Simulation summary

HSE06 on r2SCAN geometries run on Si in Fd-3m, iron interstitial at the 90° Shockley partial, Burgers vector 1/6⟨112⟩, line along ⟨110⟩, glide plane (111), core structure: glide set, with the double-period reconstruction, one defect per 15.4 Å of line (remark: the same calculation in r2SCAN missed its lab check) finished: Eb to the dislocation (q = +1, Eb > 0 attractive) = 0.16 eV, Eb to the dislocation (q = 0, Eb > 0 attractive) = 0.18 eV